Computed values

crystal  system  theory  remark  result
polar orthorhombic (Pca21) HfO2 with Co on 9.38% of the cation sites and compensating vacancies on 4.69% of the O sites  stress-free, one quasi-random Hf29Co3O61 cell, uniform polarization reversal through the tetragonal structure  HSE06 on r2SCAN+rVV10 geometries  not checked against measurements  switching barrier 20.1 meV per formula unit
Lu-substituted wurtzite GaN (16.7% cation-site substitution)  (0001) film, εxx = εyy = +1%, single SQS cell (Ga40Lu8N48), single ferroelectric domain  PBEsol  not checked against measurements  piezoelectric constant e33 1.45 C/m²; piezoelectric constant e31 -0.44 C/m²; piezoelectric constant e15 -0.23 C/m²; piezoelectric constant e31,f of a clamped film -1.03 C/m²